DFT results

Task: estimate the one-shot HSE06 on r2SCAN+rVV10 orbitals and geometries result for an m-ZrO$_2$ (-111) slab in vacuum (P21/c, 6 cation layers) (with 2 H2O taken up on each face, doped with 1 Si for Zr per 44 Å² cell, dopants in the outermost cation layer) (remark: the same calculation in r2SCAN+rVV10 missed its lab check; includes a lasting rearrangement of the host).
Answer: segregation energy from the film's middle (negative if favorable) -1.370 eV per Si

Q: What does r2SCAN+rVV10 give for a free-standing Hf$_{0.5}$Zr$_{0.5}$O$_2$ slab (parent phase: polar orthorhombic Pca21, orientation: (010), cation layers: 6) (polar axis c, Hf and Zr in alternate planes, 2×1 cell, bare, doped with 1 Si for Hf per 53 Å² cell, dopants in the second cation layer) (remark: this method missed its lab check)?
A: The segregation energy from the film's middle (negative if favorable) is -0.904 eV per Si.